Relaxed structures from a DFT study of interstitial Li at the C core of the basal 30° Shockley partial in SiC (P63mc)

They can include metastable forms and reference structures, such as a clean host or a free molecule. Learned potentials proposed many of the starting structures, and made any amorphous part.

The defect in the dipole's cell (C448LiSi448, net moment 1 μB), relaxed in r2SCAN:
897
Lattice="19.1785 -20.1684 -0.681 18.2296 20.1684 0.7312 0 0 12.3107" pbc="T T T"
Si 20.819 -2.199 0.136
C 15.393 -0.331 0.059
Si 11.825 0.278 0.075
C 17.267 -17.956 0.194
Si 20.833 -17.332 0.196
C 20.897 -5.353 0.244
Si 19.106 -4.728 0.231
C 19.053 -2.833 0.162
C 24.432 -2.799 0.186
Si 15.488 -2.219 0.182
Si 26.208 -2.137 0.198
C 15.551 -15.434 0.288
C 20.886 -15.441 0.251
Si 19.112 -14.808 0.261
C 19.14 -12.913 0.292
C 24.499 -12.923 0.316
Si 15.584 -12.288 0.326
Si 20.925 -12.289 0.293
C 15.592 -10.403 0.325
C 20.932 -10.397 0.304
Si 17.369 -9.771 0.303
Si 22.714 -9.762 0.325
C 17.362 -7.878 0.284
C 22.706 -7.86 0.319
Si 15.582 -7.26 0.299
Si 20.918 -7.243 0.285
C 15.562 -5.374 0.269
Si 13.781 -4.753 0.306
Si 24.473 -4.695 0.279
C 13.739 -2.861 0.255
C 13.805 -12.903 0.366
C 10.257 -10.391 0.43
C 26.287 -10.402 0.386
Si 12.036 -9.774 0.376
C 12.033 -7.892 0.357
Si 10.253 -7.283 0.411
Si 26.284 -7.211 0.394
C 10.25 -5.41 0.413
C 26.28 -5.299 0.36
Si 10.236 -2.316 0.422
C 10.233 -0.5 0.392
Si 28.07 -9.767 0.453
C 28.066 -7.855 0.479
Si 8.476 -4.786 0.505
Si 29.894 -4.698 0.545
C 31.672 -5.35 0.598
C 8.477 -2.914 0.559
C 29.939 -2.801 0.605
Si 4.996 -2.22 0.645
C 3.217 -2.844 0.663
Si 31.752 -2.191 0.691
C 5.072 -0.326 0.719
Si 8.637 0.258 0.726
C 31.879 -0.296 0.838
Si 3.323 0.313 0.762
Si 35.418 0.322 0.842
Si 30.141 0.345 0.911
C 3.424 2.203 0.873
Si 7.043 2.798 0.946
C 8.826 2.135 1.009
C 30.201 2.243 1.027
Si 33.738 2.846 0.964
C 7.084 4.693 1
Si 5.3 5.342 0.967
Si 7.111 7.862 1.042
Si 28.48 2.972 1.143
Si 10.699 5.3 1.123
Si 32.016 5.375 1.071
C 10.69 7.215 1.125
C 28.49 4.827 1.165
Si 26.71 5.42 1.242
C 26.708 7.298 1.234
Si 12.473 7.854 1.207
Si 28.487 7.904 1.175
C 12.464 9.755 1.218
Si 24.926 10.399 1.229
C 24.928 12.281 1.225
Si 12.472 12.924 1.25
C 24.999 2.253 1.317
Si 12.533 2.799 1.347
C 12.502 4.693 1.255
C 23.183 4.753 1.323
Si 16.076 5.349 1.329
Si 21.405 5.373 1.344
C 16.052 7.246 1.285
C 21.384 7.265 1.311
Si 17.827 7.877 1.306
Si 23.154 7.897 1.286
C 17.817 9.766 1.294
C 23.149 9.776 1.268
Si 14.248 10.391 1.263
Si 19.596 10.399 1.295
C 14.252 12.292 1.284
C 19.602 12.293 1.303
Si 17.826 12.916 1.311
Si 23.157 12.909 1.271
C 17.851 14.805 1.343
C 23.173 14.792 1.3
Si 16.079 15.439 1.341
Si 21.408 15.432 1.338
Si 25.075 0.353 1.438
C 14.351 2.194 1.417
C 19.704 2.216 1.429
Si 17.916 2.836 1.427
Si 23.224 2.865 1.373
C 17.865 4.726 1.359
C 16.13 17.334 1.403
Si 17.92 17.964 1.421
C 23.345 -0.297 1.527
Si 19.799 0.32 1.535
C 17.999 19.86 1.502
C 18.043 -0.32 1.575
Si 14.489 0.298 1.583
C 19.932 -17.959 1.723
Si 18.166 -17.329 1.741
C 16.381 -2.841 1.733
C 21.732 -2.822 1.695
Si 18.142 -2.208 1.686
Si 23.502 -2.181 1.69
C 12.764 -0.351 1.654
C 18.215 -15.439 1.795
Si 16.446 -14.805 1.826
Si 21.788 -14.811 1.8
C 21.816 -12.913 1.83
Si 18.251 -12.289 1.836
C 18.259 -10.4 1.841
Si 20.038 -9.767 1.84
C 14.7 -7.887 1.847
C 20.029 -7.87 1.826
Si 18.245 -7.251 1.817
C 18.221 -5.363 1.781
C 23.582 -5.334 1.82
Si 16.435 -4.735 1.793
Si 21.783 -4.717 1.776
C 27.207 -2.721 1.817
Si 12.847 -2.237 1.793
C 16.47 -12.911 1.856
Si 12.923 -12.274 1.916
Si 23.605 -12.292 1.853
C 12.927 -10.396 1.908
C 23.609 -10.395 1.871
Si 14.705 -9.774 1.868
Si 25.393 -9.759 1.915
C 25.388 -7.847 1.922
Si 12.924 -7.276 1.883
Si 23.598 -7.229 1.862
C 12.915 -5.402 1.866
Si 11.141 -4.802 1.937
Si 27.191 -4.654 1.905
C 11.131 -2.947 1.928
Si 9.366 -9.769 1.977
C 9.365 -7.888 1.965
Si 7.587 -7.277 2.025
Si 28.965 -7.223 2.035
C 7.591 -5.404 2.049
C 28.975 -5.317 2.053
Si 5.83 -4.753 2.107
Si 7.618 -2.246 2.12
Si 29.051 -2.159 2.145
Si 32.58 -4.722 2.162
C 5.851 -2.864 2.166
C 32.63 -2.825 2.23
Si 2.353 -2.208 2.219
C 7.65 -0.354 2.199
Si 34.429 -2.2 2.269
C 2.436 -0.312 2.297
Si 0.674 0.318 2.319
Si 5.945 0.302 2.279
Si 27.635 0.55 2.349
C 34.517 -0.305 2.368
Si 32.76 0.33 2.404
C 6.102 2.189 2.448
Si 4.333 2.831 2.433
C 29.274 -0.293 2.456
C 32.843 2.22 2.498
C 4.387 4.721 2.49
Si 9.791 2.741 2.614
Si 31.091 2.862 2.568
C 9.793 4.657 2.628
C 31.124 4.75 2.616
Si 8.001 5.314 2.561
C 8.007 7.225 2.587
C 27.62 2.369 2.706
Si 29.37 5.419 2.696
C 29.377 7.296 2.705
Si 9.792 7.85 2.655
C 9.787 9.756 2.681
Si 11.569 10.394 2.747
Si 25.852 2.918 2.826
C 25.827 4.791 2.799
Si 13.393 5.328 2.803
Si 24.055 5.398 2.846
C 13.374 7.231 2.763
C 24.044 7.283 2.822
Si 15.153 7.866 2.812
Si 20.494 7.885 2.847
Si 25.818 7.905 2.779
C 15.143 9.76 2.808
C 20.486 9.771 2.831
C 25.816 9.78 2.761
Si 16.925 10.395 2.831
Si 22.262 10.403 2.811
C 11.569 12.301 2.774
C 16.931 12.292 2.844
C 22.267 12.292 2.814
Si 15.152 12.916 2.833
Si 20.495 12.916 2.842
C 11.624 2.163 2.879
C 22.357 2.23 2.93
C 15.189 4.714 2.87
C 20.528 4.737 2.893
Si 18.746 5.362 2.89
C 18.721 7.256 2.851
C 15.177 14.808 2.864
C 20.517 14.803 2.873
Si 18.749 15.437 2.89
C 18.797 17.332 2.949
C 26.055 -0.247 2.991
Si 22.447 0.335 3.045
C 17.035 2.207 2.978
Si 15.235 2.823 2.951
Si 20.578 2.848 2.952
C 20.701 -0.311 3.089
Si 11.789 0.271 3.141
Si 17.138 0.312 3.101
C 19.05 -2.834 3.235
Si 20.815 -2.199 3.211
C 15.382 -0.33 3.152
C 17.268 -17.956 3.27
Si 20.834 -17.332 3.275
C 20.886 -15.441 3.329
Si 19.112 -14.808 3.339
C 15.557 -5.372 3.349
C 20.896 -5.353 3.321
Si 19.104 -4.728 3.307
C 13.725 -2.854 3.346
C 24.449 -2.787 3.262
Si 15.481 -2.218 3.266
Si 26.236 -2.117 3.282
C 10.192 -0.483 3.349
C 15.552 -15.434 3.364
C 13.806 -12.903 3.443
C 19.14 -12.913 3.37
C 24.498 -12.922 3.394
Si 15.584 -12.287 3.403
Si 20.924 -12.289 3.371
C 15.592 -10.402 3.403
C 20.931 -10.397 3.382
Si 17.368 -9.77 3.381
Si 22.713 -9.762 3.403
C 12.032 -7.888 3.435
C 17.36 -7.877 3.363
C 22.705 -7.861 3.396
Si 15.58 -7.258 3.377
Si 20.918 -7.243 3.363
C 26.283 -5.299 3.436
Si 13.775 -4.748 3.387
Si 24.479 -4.689 3.356
Si 10.223 -2.299 3.433
C 10.256 -10.389 3.506
C 26.287 -10.402 3.464
Si 12.036 -9.772 3.454
Si 28.07 -9.767 3.53
Si 10.253 -7.278 3.494
Si 26.285 -7.21 3.47
C 10.248 -5.401 3.501
C 28.067 -7.854 3.556
Si 8.473 -4.784 3.579
Si 29.893 -4.699 3.628
C 8.47 -2.912 3.626
C 31.671 -5.35 3.677
C 3.221 -2.843 3.746
C 29.935 -2.803 3.695
Si 5.002 -2.22 3.729
Si 8.61 0.289 3.695
Si 31.747 -2.187 3.776
C 5.087 -0.325 3.826
C 31.859 -0.293 3.935
Si 3.331 0.313 3.855
Si 35.421 0.322 3.916
Si 30.101 0.352 4.007
C 3.425 2.203 3.954
Si 7.036 2.806 4.02
Si 33.738 2.846 4.04
Si 5.297 5.345 4.045
C 8.817 2.145 4.074
C 30.204 2.241 4.111
C 7.081 4.698 4.077
Si 32.018 5.375 4.148
Si 7.11 7.862 4.12
Si 28.474 2.928 4.23
C 28.486 4.803 4.246
Si 10.697 5.297 4.201
C 10.69 7.213 4.204
C 12.498 4.685 4.337
Si 26.712 5.416 4.32
C 26.709 7.295 4.311
Si 12.472 7.854 4.285
Si 28.487 7.907 4.251
C 12.464 9.755 4.295
C 23.149 9.777 4.345
Si 14.248 10.391 4.341
Si 24.926 10.399 4.307
C 24.928 12.281 4.302
Si 12.471 12.924 4.328
Si 23.158 12.909 4.349
C 24.998 2.262 4.39
Si 12.526 2.785 4.426
Si 23.225 2.866 4.447
C 17.866 4.727 4.436
C 23.182 4.754 4.4
Si 16.078 5.35 4.405
Si 21.405 5.374 4.42
C 16.053 7.247 4.362
C 21.384 7.265 4.388
Si 17.828 7.877 4.383
Si 23.154 7.897 4.363
C 17.818 9.766 4.372
Si 19.596 10.399 4.372
C 14.252 12.292 4.361
C 19.603 12.293 4.38
Si 17.827 12.916 4.388
C 17.852 14.805 4.419
C 23.174 14.793 4.38
Si 16.08 15.439 4.418
Si 21.409 15.432 4.417
Si 25.113 0.37 4.498
C 14.345 2.19 4.5
C 19.707 2.216 4.506
Si 17.919 2.837 4.503
C 16.131 17.334 4.479
Si 17.921 17.964 4.496
C 18.056 -0.321 4.648
C 23.363 -0.288 4.586
Si 19.805 0.321 4.61
C 18.002 19.86 4.574
Si 14.469 0.298 4.679
C 19.929 -17.959 4.8
Si 18.164 -17.329 4.819
C 16.39 -2.845 4.805
C 21.734 -2.819 4.769
Si 18.148 -2.209 4.76
Si 23.506 -2.173 4.762
C 12.704 -0.349 4.782
C 18.214 -15.439 4.873
Si 16.445 -14.805 4.903
Si 21.79 -14.813 4.878
C 16.47 -12.912 4.933
C 21.817 -12.914 4.908
Si 18.251 -12.289 4.913
Si 23.605 -12.291 4.931
C 18.259 -10.401 4.918
C 23.609 -10.394 4.949
Si 14.702 -9.771 4.945
Si 20.038 -9.767 4.917
C 14.695 -7.881 4.925
C 20.03 -7.871 4.903
Si 18.247 -7.252 4.894
Si 23.598 -7.229 4.938
C 12.895 -5.381 4.946
C 18.224 -5.364 4.858
C 23.583 -5.334 4.894
Si 16.44 -4.738 4.869
Si 21.784 -4.716 4.852
C 27.197 -2.731 4.898
Si 12.832 -2.233 4.892
Si 12.924 -12.274 4.992
C 12.928 -10.397 4.984
Si 25.393 -9.758 4.993
C 9.362 -7.897 5.04
C 25.388 -7.846 4.999
Si 12.914 -7.267 4.962
Si 11.115 -4.766 5.031
Si 27.188 -4.657 4.983
Si 9.364 -9.774 5.053
Si 7.587 -7.28 5.102
Si 28.964 -7.225 5.113
C 7.593 -5.405 5.128
C 28.973 -5.321 5.131
C 11.065 -2.852 5.057
Si 5.834 -4.753 5.188
Si 32.582 -4.723 5.238
Si 7.647 -2.265 5.209
Si 29.022 -2.147 5.224
C 5.867 -2.859 5.251
C 32.636 -2.827 5.305
Si 2.347 -2.208 5.296
Si 34.433 -2.2 5.345
Li 10.049 -0.691 5.263
C 7.796 -0.358 5.315
C 2.42 -0.313 5.372
C 34.527 -0.306 5.442
Si 0.665 0.319 5.395
Si 6.01 0.291 5.376
C 29.161 -0.262 5.517
Si 32.773 0.331 5.472
C 6.118 2.18 5.53
Si 4.338 2.823 5.513
C 32.848 2.221 5.575
Si 31.096 2.864 5.642
C 4.391 4.716 5.569
Si 7.998 5.313 5.64
Si 9.774 2.73 5.701
C 9.791 4.646 5.708
C 31.126 4.752 5.693
C 8.007 7.224 5.665
Si 9.792 7.851 5.733
C 27.591 2.373 5.779
Si 29.371 5.421 5.765
C 13.376 7.233 5.839
C 29.377 7.297 5.779
C 9.786 9.757 5.759
C 25.815 9.778 5.838
Si 11.569 10.394 5.825
Si 25.837 2.929 5.9
C 15.193 4.716 5.945
C 25.822 4.798 5.878
Si 13.397 5.332 5.876
Si 24.051 5.401 5.923
C 18.722 7.256 5.928
C 24.041 7.284 5.9
Si 15.155 7.868 5.889
Si 20.494 7.885 5.925
Si 25.817 7.903 5.855
C 15.144 9.76 5.886
C 20.486 9.771 5.909
Si 16.925 10.395 5.908
Si 22.262 10.402 5.889
C 11.569 12.301 5.852
C 16.931 12.292 5.922
C 22.267 12.291 5.891
Si 15.152 12.916 5.91
Si 20.494 12.915 5.919
C 15.178 14.808 5.941
C 25.948 -0.284 6.047
C 11.616 2.143 5.979
C 22.361 2.23 6.008
Si 15.244 2.826 6.025
Si 20.58 2.848 6.029
C 20.529 4.736 5.971
Si 18.747 5.362 5.967
C 20.515 14.802 5.95
Si 18.748 15.437 5.968
C 18.793 17.331 6.026
Si 22.459 0.336 6.114
Si 27.589 0.554 6.143
C 17.042 2.207 6.053
C 15.422 -0.334 6.211
C 20.71 -0.311 6.165
Si 17.161 0.312 6.167
C 17.267 -17.956 6.349
C 19.054 -2.833 6.313
C 24.432 -2.8 6.341
Si 15.5 -2.222 6.336
Si 20.819 -2.199 6.288
Si 20.832 -17.331 6.352
C 15.551 -15.434 6.442
C 20.885 -15.441 6.407
Si 19.112 -14.808 6.417
C 19.14 -12.913 6.447
Si 20.924 -12.289 6.448
C 17.363 -7.88 6.439
Si 20.919 -7.243 6.44
C 15.566 -5.378 6.424
C 20.897 -5.353 6.398
Si 19.106 -4.728 6.384
Si 24.473 -4.696 6.434
C 13.751 -2.872 6.412
Si 26.208 -2.137 6.353
Si 11.88 0.285 6.396
C 13.805 -12.904 6.52
C 24.499 -12.922 6.471
Si 15.584 -12.289 6.48
C 15.593 -10.405 6.478
C 20.932 -10.397 6.459
C 26.287 -10.402 6.542
Si 12.037 -9.777 6.53
Si 17.369 -9.772 6.458
Si 22.714 -9.762 6.481
C 12.033 -7.896 6.512
C 22.706 -7.86 6.474
Si 15.585 -7.263 6.454
Si 26.284 -7.211 6.549
C 26.28 -5.299 6.515
Si 13.787 -4.763 6.462
C 10.256 -10.392 6.584
Si 28.07 -9.767 6.608
C 28.066 -7.855 6.634
Si 10.251 -7.294 6.567
C 10.246 -5.424 6.579
Si 8.468 -4.807 6.67
Si 29.894 -4.698 6.7
C 8.465 -2.932 6.741
Si 10.236 -2.41 6.743
C 31.672 -5.35 6.754
C 3.215 -2.844 6.82
C 29.939 -2.801 6.76
Si 4.991 -2.221 6.806
Si 31.752 -2.191 6.847
C 5.069 -0.326 6.884
Si 3.319 0.313 6.919
C 31.879 -0.296 6.993
Si 8.567 0.277 6.976
Si 35.418 0.322 6.996
C 3.422 2.204 7.03
Si 30.141 0.345 7.067
Si 7.03 2.807 7.107
Si 33.738 2.846 7.118
Si 5.297 5.345 7.124
C 8.813 2.141 7.177
C 30.201 2.243 7.182
C 7.081 4.697 7.157
Si 32.016 5.375 7.226
Si 7.111 7.862 7.199
C 10.221 -0.531 7.251
Si 28.479 2.972 7.299
C 28.49 4.827 7.32
Si 10.7 5.3 7.278
C 10.691 7.214 7.28
Si 28.487 7.903 7.329
C 12.506 4.696 7.409
Si 26.709 5.42 7.397
C 16.053 7.247 7.44
C 26.708 7.297 7.389
Si 12.474 7.855 7.362
Si 23.153 7.896 7.441
C 12.465 9.755 7.373
C 17.818 9.766 7.449
C 23.149 9.776 7.423
Si 14.249 10.391 7.418
Si 19.596 10.399 7.449
Si 24.925 10.398 7.385
C 14.253 12.292 7.439
C 24.927 12.279 7.38
Si 12.472 12.924 7.405
Si 23.157 12.907 7.426
C 24.999 2.253 7.472
Si 12.545 2.809 7.507
Si 23.224 2.865 7.528
C 17.867 4.727 7.514
C 23.182 4.753 7.478
Si 16.079 5.351 7.483
Si 21.405 5.373 7.499
C 21.384 7.265 7.466
Si 17.828 7.877 7.461
C 19.602 12.293 7.457
Si 17.827 12.916 7.466
C 17.851 14.805 7.497
C 23.171 14.791 7.456
Si 16.079 15.439 7.496
Si 21.407 15.431 7.494
Si 25.074 0.353 7.593
C 14.364 2.193 7.571
C 19.709 2.216 7.583
Si 17.921 2.837 7.581
C 16.13 17.334 7.558
Si 17.919 17.964 7.575
C 18.058 -0.32 7.729
C 23.344 -0.297 7.682
Si 14.563 0.299 7.742
Si 19.808 0.321 7.69
C 17.998 19.86 7.654
C 21.731 -2.822 7.85
Si 18.152 -2.209 7.839
Si 23.502 -2.181 7.845
C 12.872 -0.372 7.838
C 19.929 -17.959 7.878
Si 18.165 -17.328 7.896
C 18.226 -5.365 7.935
Si 16.442 -4.74 7.947
Si 21.783 -4.717 7.931
C 16.394 -2.845 7.884
C 18.214 -15.439 7.951
Si 16.445 -14.805 7.981
Si 21.787 -14.81 7.956
C 16.47 -12.912 8.011
C 21.816 -12.913 7.986
Si 18.251 -12.289 7.991
Si 23.605 -12.293 8.009
C 18.259 -10.402 7.996
C 23.609 -10.395 8.027
Si 14.708 -9.78 8.023
Si 20.038 -9.767 7.995
C 14.709 -7.898 8.003
C 20.031 -7.871 7.981
Si 12.934 -7.295 8.04
Si 18.248 -7.253 7.972
Si 23.597 -7.229 8.018
C 12.935 -5.429 8.023
C 23.582 -5.334 7.975
C 27.206 -2.721 7.972
Si 12.893 -2.271 7.963
Si 12.923 -12.276 8.07
C 12.929 -10.399 8.063
Si 9.364 -9.776 8.132
Si 25.393 -9.759 8.071
C 9.362 -7.899 8.119
C 25.387 -7.847 8.077
Si 11.161 -4.865 8.108
Si 27.191 -4.654 8.06
C 11.191 -3.035 8.135
Si 7.585 -7.284 8.184
Si 28.965 -7.223 8.191
C 7.586 -5.412 8.211
C 28.975 -5.317 8.208
Si 5.824 -4.759 8.267
Si 32.58 -4.722 8.317
C 5.838 -2.871 8.329
Si 7.596 -2.258 8.294
Si 29.051 -2.159 8.301
C 32.63 -2.824 8.385
Si 2.347 -2.208 8.375
Si 34.429 -2.2 8.424
C 7.606 -0.364 8.404
C 2.425 -0.313 8.45
C 34.517 -0.305 8.523
Si 0.667 0.319 8.473
Si 5.917 0.302 8.46
Si 27.635 0.55 8.504
C 29.274 -0.293 8.611
Si 32.76 0.33 8.559
C 6.098 2.188 8.609
Si 4.329 2.832 8.592
C 4.386 4.721 8.646
C 32.843 2.22 8.653
Si 31.091 2.861 8.723
Si 8.003 5.311 8.718
C 8.008 7.223 8.743
Si 9.804 2.741 8.776
C 9.799 4.653 8.784
C 31.124 4.75 8.771
Si 9.793 7.851 8.81
C 9.787 9.756 8.836
C 27.62 2.369 8.862
Si 29.369 5.418 8.851
C 13.376 7.235 8.917
C 29.376 7.295 8.86
Si 25.817 7.903 8.934
C 25.814 9.777 8.916
Si 11.569 10.394 8.902
C 11.569 12.302 8.929
C 10.255 -0.525 8.982
C 11.646 2.155 9.031
Si 25.852 2.918 8.981
C 15.194 4.717 9.024
C 20.528 4.737 9.049
C 25.827 4.791 8.955
Si 13.399 5.335 8.958
Si 18.747 5.362 9.046
Si 24.054 5.397 9.001
C 18.721 7.256 9.006
C 24.043 7.282 8.978
Si 15.155 7.868 8.967
Si 20.494 7.885 9.003
C 15.144 9.761 8.963
C 20.485 9.771 8.987
Si 16.925 10.395 8.986
Si 22.261 10.402 8.967
C 16.931 12.292 9
C 22.267 12.291 8.969
Si 15.152 12.916 8.988
Si 20.494 12.915 8.997
C 15.177 14.808 9.019
C 20.515 14.802 9.028
Si 18.747 15.436 9.046
C 26.054 -0.247 9.147
C 17.045 2.208 9.132
C 22.358 2.23 9.086
Si 15.246 2.828 9.106
Si 20.579 2.848 9.108
C 18.793 17.331 9.103
C 20.703 -0.311 9.247
Si 22.448 0.336 9.201
C 15.428 -0.332 9.309
Si 11.887 0.265 9.275
Si 17.167 0.313 9.259
C 17.267 -17.956 9.426
Si 20.83 -17.33 9.431
C 19.053 -2.834 9.393
C 24.448 -2.787 9.418
Si 15.509 -2.221 9.422
Si 20.817 -2.198 9.368
Si 26.236 -2.117 9.437
C 15.552 -15.434 9.519
C 20.885 -15.44 9.485
Si 19.111 -14.808 9.495
C 19.14 -12.912 9.526
C 24.501 -12.926 9.549
Si 20.924 -12.289 9.527
C 20.931 -10.397 9.537
Si 17.37 -9.773 9.536
C 17.365 -7.881 9.518
Si 15.587 -7.264 9.532
Si 20.919 -7.244 9.518
C 15.571 -5.38 9.504
C 20.897 -5.353 9.477
Si 13.793 -4.765 9.543
Si 19.106 -4.729 9.463
Si 24.479 -4.689 9.512
C 13.765 -2.872 9.502
C 13.806 -12.904 9.599
Si 15.585 -12.289 9.559
C 15.594 -10.406 9.559
C 26.288 -10.402 9.619
Si 12.037 -9.779 9.61
Si 22.713 -9.762 9.558
C 12.034 -7.899 9.591
C 22.705 -7.862 9.552
Si 26.285 -7.21 9.625
C 26.282 -5.299 9.591
Si 10.26 -2.333 9.59
C 10.256 -10.392 9.663
Si 28.07 -9.767 9.685
C 28.066 -7.854 9.711
Si 10.251 -7.3 9.652
C 10.247 -5.435 9.655
Si 8.48 -4.792 9.736
C 31.671 -5.35 9.832
Si 29.893 -4.699 9.783
C 8.49 -2.91 9.779
C 3.211 -2.846 9.902
C 29.935 -2.803 9.85
Si 4.986 -2.221 9.889
Si 31.747 -2.187 9.932
Si 8.665 0.238 9.858
C 5.049 -0.327 9.982
Si 3.309 0.314 10.012
C 31.859 -0.293 10.09
Si 35.419 0.322 10.071
C 3.419 2.204 10.11
Si 30.101 0.353 10.162
C 8.851 2.11 10.231
Si 7.05 2.785 10.178
Si 33.738 2.847 10.195
C 7.091 4.684 10.232
Si 5.303 5.338 10.201
C 30.204 2.241 10.266
Si 32.017 5.374 10.303
Si 7.112 7.861 10.276
Si 28.474 2.928 10.386
C 28.486 4.803 10.402
Si 10.701 5.3 10.358
C 10.691 7.215 10.359
Si 12.473 7.856 10.44
Si 28.486 7.905 10.407
C 24.998 2.262 10.546
C 12.504 4.694 10.487
Si 26.712 5.415 10.475
C 16.053 7.248 10.518
C 21.383 7.265 10.544
C 26.709 7.294 10.466
Si 17.828 7.877 10.539
Si 23.153 7.896 10.518
C 12.465 9.756 10.45
C 17.818 9.766 10.527
C 23.148 9.775 10.501
Si 14.249 10.391 10.496
Si 19.596 10.399 10.527
Si 24.925 10.397 10.463
C 14.253 12.292 10.517
C 19.602 12.292 10.535
C 24.926 12.277 10.46
Si 12.472 12.924 10.483
Si 17.827 12.916 10.543
Si 23.156 12.907 10.506
C 23.169 14.789 10.537
C 14.354 2.193 10.648
Si 12.54 2.801 10.579
Si 23.225 2.866 10.603
C 17.867 4.727 10.593
C 23.182 4.754 10.556
Si 16.078 5.351 10.562
Si 21.404 5.373 10.576
C 17.851 14.805 10.575
Si 16.08 15.439 10.574
Si 21.405 15.43 10.573
C 16.13 17.334 10.634
C 23.363 -0.288 10.744
Si 25.113 0.37 10.654
C 19.708 2.217 10.663
Si 17.92 2.838 10.661
Si 17.919 17.964 10.652
C 17.999 19.86 10.73
C 18.06 -0.32 10.813
Si 14.488 0.299 10.81
Si 19.807 0.321 10.772
C 21.734 -2.819 10.926
Si 18.153 -2.209 10.921
Si 23.506 -2.173 10.918
C 12.735 -0.354 10.87
C 19.927 -17.958 10.956
Si 18.163 -17.328 10.974
C 18.213 -15.439 11.029
Si 21.791 -14.813 11.033
C 18.227 -5.365 11.015
Si 16.444 -4.739 11.027
Si 21.784 -4.716 11.008
C 16.397 -2.845 10.968
Si 12.847 -2.243 11.025
Si 16.444 -14.805 11.059
C 16.47 -12.913 11.09
C 21.818 -12.914 11.063
Si 12.924 -12.275 11.148
Si 18.251 -12.289 11.07
Si 23.606 -12.293 11.086
C 12.928 -10.398 11.142
C 18.26 -10.401 11.075
C 23.61 -10.396 11.104
Si 14.704 -9.774 11.101
Si 20.038 -9.767 11.073
Si 25.394 -9.759 11.148
C 14.699 -7.886 11.08
C 20.031 -7.872 11.059
Si 12.92 -7.275 11.117
Si 18.248 -7.253 11.051
Si 23.598 -7.229 11.094
C 12.908 -5.395 11.098
C 23.583 -5.334 11.05
Si 27.188 -4.657 11.138
C 27.197 -2.731 11.053
Si 9.363 -9.777 11.212
C 9.361 -7.901 11.2
C 25.388 -7.846 11.154
Si 11.13 -4.785 11.164
C 11.105 -2.894 11.151
Si 7.588 -7.278 11.259
Si 28.964 -7.225 11.269
C 7.594 -5.403 11.282
C 28.973 -5.321 11.286
Si 5.834 -4.752 11.341
Si 32.582 -4.723 11.394
C 5.864 -2.86 11.397
Si 7.647 -2.253 11.354
Si 29.022 -2.147 11.38
C 7.76 -0.363 11.423
C 32.636 -2.827 11.46
Si 2.342 -2.208 11.453
Si 34.432 -2.2 11.501
C 2.412 -0.313 11.531
Si 5.997 0.291 11.509
C 34.527 -0.306 11.598
Si 0.66 0.32 11.553
Si 32.773 0.331 11.628
C 29.161 -0.262 11.672
C 6.118 2.178 11.681
C 32.848 2.221 11.73
Si 4.34 2.823 11.666
C 4.392 4.716 11.723
Si 31.096 2.864 11.797
C 31.126 4.752 11.848
Si 8.003 5.309 11.795
C 8.008 7.222 11.82
C 27.591 2.373 11.935
Si 9.795 2.726 11.853
C 9.795 4.648 11.86
Si 29.371 5.421 11.92
C 29.377 7.297 11.935
Si 9.793 7.851 11.888
C 9.787 9.757 11.914
C 25.822 4.798 12.034
Si 13.396 5.332 12.035
C 13.376 7.234 11.995
Si 15.154 7.868 12.045
Si 25.817 7.902 12.011
C 15.144 9.761 12.041
C 25.814 9.776 11.994
Si 11.569 10.394 11.98
Si 22.261 10.402 12.045
C 11.569 12.301 12.007
C 22.266 12.29 12.048
C 11.633 2.162 12.109
Si 25.837 2.929 12.056
C 15.191 4.715 12.101
C 20.529 4.736 12.128
Si 18.746 5.361 12.124
Si 24.051 5.4 12.079
C 18.721 7.256 12.085
C 24.041 7.284 12.055
Si 20.494 7.885 12.081
C 20.485 9.771 12.065
Si 16.925 10.395 12.064
C 16.931 12.292 12.078
Si 15.152 12.916 12.066
Si 20.494 12.915 12.075
C 15.178 14.808 12.097
C 20.514 14.801 12.107
Si 18.746 15.436 12.124
C 25.948 -0.284 12.203
C 17.038 2.207 12.209
C 22.361 2.23 12.164
Si 15.239 2.825 12.183
Si 20.579 2.848 12.187
C 18.791 17.33 12.182
C 20.709 -0.311 12.325
Si 17.144 0.312 12.327
Si 22.459 0.336 12.272
Si 27.59 0.554 12.298
